Simulation summary

Calculations on F incorporated on the O sublattice adjacent to Si incorporated on the Ge sublattice in α-quartz germanium oxide (charge +1, atom: O with 1 Si at 1.62 Å and 1 Ge at 1.74 Å, 1.6 Å from the defect) with r2SCAN ΔSCF (remark: such values missed their lab check) yield an O 1s core-level shift relative to the perfect crystal of 0.66 eV, an initial-state component of the oxygen 1s XPS chemical shift, referenced to the defect-free host of 0.20 eV and a screening contribution to the O 1s binding-energy shift with respect to the pristine crystal of 0.46 eV. With PBEsol ΔSCF on r2SCAN geometries, we obtain for Ag incorporated on the Zn sublattice adjacent to a Zn monovacancy in zinc(II) oxide (charge -1, atom: O with 3 Zn at 1.88 to 1.89 Å, 2.2 Å from the defect) (remark: such values missed their lab check) an O 1s core-level shift relative to the perfect crystal of -1.43 eV.